{"compound": "CeBC", "space_group": "C2/m", "method": "r2SCAN", "density [g/cm^3]": 6.26, "cohesive energy [eV/atom]": 6.41, "D(E_F) [per eV per atom]": 0.70}
{"compound": "Rb2PdS6", "space_group": "I4/m", "method": "r2SCAN+rVV10", "density [g/cm^3]": 3.01, "decomposition energy ΔE_d (compound minus competing phases) [meV/atom]": 31, "cohesive energy [eV/atom]": 3.38}
{"compound": "K2PtC2", "space_group": "P-3m1", "method": "r2SCAN", "density [g/cm^3]": 4.16, "decomposition energy ΔE_d (compound minus competing phases) [meV/atom]": -56, "cohesive energy [eV/atom]": 4.70}
{"compound": "GdO(OH)", "space_group": "Pmn21", "method": "r2SCAN+rVV10", "density [g/cm^3]": 6.56, "decomposition energy ΔE_d (compound minus competing phases) [meV/atom]": 62, "cohesive energy [eV/atom]": 5.85}